First-principles data

Within LAK on r²SCAN geometries, Pmc2₁ MgZnO2 with an Mo-for-Zn substitution level of 3.12% (6.6×10²⁰ cm⁻³) (ordered alloy, periodic array of neutral dopants, at the undoped r2SCAN lattice, site symmetry 1, no spin-orbit coupling) (remark: not checked against measurements; another form is close in energy, and other methods may prefer it) is found to have a mean energy of the lowest majority-spin Mo d level in the conduction band (above the valence band edge) of 3.95 eV, a bottom of the lowest majority-spin Mo d level in the conduction band (above the valence band edge) of 3.90 eV, a top of the lowest majority-spin Mo d level in the conduction band (above the valence band edge) of 4.00 eV, a filling of the lowest majority-spin Mo d level in the conduction band of 0.0 % and a share on Mo of the lowest majority-spin Mo d level in the conduction band of 65 %.